Simulation summary

rev-vdW-DF2 gives Ag₂Te₃ (Immm) (remark: doubtful: it includes the strain energy of another functional's geometry) a formation energy of 0.07 eV per atom. DFT (PBEsol) gives Sn₂HgCdS₄ (I4̄2m) a formation energy of -0.25 eV per atom. PET-MAD-S 1.6+D3(BJ) (machine-learned potential) gives In2Ga3Al3As8 (P3m1) (P3m1 order with 0% unlike pairs) a formation energy of -0.45 eV per atom. GAM predicts that Au₂TlNaI₄ (I222) (remark: doubtful: it includes the strain energy of another functional's geometry) has a formation energy of -0.67 eV per atom. DFT (PBEsol) gives AlAuZr (Imma) a formation energy of -0.61 eV per atom. hybrid DFT (HSE06) predicts that AlGa₅N₄P₂ (R3) (remark: doubtful: it includes the strain energy of another functional's geometry) has a formation energy of -0.44 eV per atom. hybrid DFT (HSE06) gives Re7Fe (Fm-3m) (remark: doubtful: it includes the strain energy of another functional's geometry) a formation energy of 0.14 eV per atom. PET-MAD-S 1.6 (machine-learned potential) predicts that K2Au2HfTe4 (C222) has a formation energy of -0.78 eV per atom. DFT (r2SCAN) predicts that Sc2BiSb (P3m1) (P3m1 order with 12% unlike pairs) has a formation energy of -1.00 eV per atom. DFT (PBEsol) gives In₄Mg₄Ge (Cm) a formation energy of -0.07 eV per atom. DFT (r2SCAN) gives Ge₂ZrSnO₆ (Pm) a formation energy of -1.98 eV per atom. r2SCAN+D3(BJ) gives SrPbBi4O8 (Cm) a formation energy of -1.60 eV per atom. DFT (r2SCAN) predicts that MgZrCd (P4/nmm) has a formation energy of -0.12 eV per atom. rVV10 gives CH3N3O2Se (P-1) a formation energy of 0.06 eV per atom. DFT (PBEsol) gives BaCaScNbO6 (R3) a formation energy of -3.23 eV per atom. hybrid DFT (HSE06) gives ZrNbGe₂O₈ (P4̄2m) (remark: doubtful: it includes the strain energy of another functional's geometry) a formation energy of -2.21 eV per atom. SevenNet-l3i5 (machine-learned potential) predicts that CdSnPb₂Te₄ (C2/m) has a formation energy of -0.36 eV per atom. DFT (r2SCAN) gives Sn₃NO₄F₃ (R3) a formation energy of -1.39 eV per atom. DFT (r2SCAN) predicts that ZrAg₄Te₄ (I4̄2m) has a formation energy of -0.42 eV per atom. rev-vdW-DF2 predicts that Ni5TiS2 (I4/mmm) has a formation energy of -0.51 eV per atom. DFT (r2SCAN) gives Al₃Cu₂Ru (P3̄m1) a formation energy of -0.44 eV per atom. DFT (r2SCAN) predicts that Nb4Cd3 (I4/mmm) has a formation energy of 0.22 eV per atom. BEEF-vdW predicts that Hf₂La₄O (I4/mmm) (remark: doubtful: it includes the strain energy of another functional's geometry) has a formation energy of -0.35 eV per atom. DFT (PBEsol) predicts that SnInTi₄C₂ (P6̄m2) has a formation energy of -0.80 eV per atom. DFT (r2SCAN) predicts that InMg₂SrGe (I4mm) has a formation energy of -0.47 eV per atom. r2SCAN+D3(BJ) gives SnTaSe₄ (P3̄m1) a formation energy of -0.63 eV per atom. DFT (PBEsol) gives Pd4AuIn (C2/m) a formation energy of -0.32 eV per atom. MS-PBEl gives Ni₁₁Si₅ (Pm3̄m) (remark: doubtful: it includes the strain energy of another functional's geometry) a formation energy of -0.38 eV per atom. r2SCAN+rVV10 gives Al₃In₅PSb₇ (Pmm2) (remark: doubtful: it includes the strain energy of another functional's geometry) a formation energy of -0.21 eV per atom. DFT (r2SCAN) gives In₂Au₆Ni (C2/m) a formation energy of -0.09 eV per atom. rev-vdW-DF2 gives Ni2SSe2 (R-3m) a formation energy of -0.29 eV per atom. DFT (PBEsol) predicts that TiHf₃P₄ (P6̄m2) (ordered P6̄m2 structure with 0% unlike-atom pairs) has a formation energy of -1.34 eV per atom.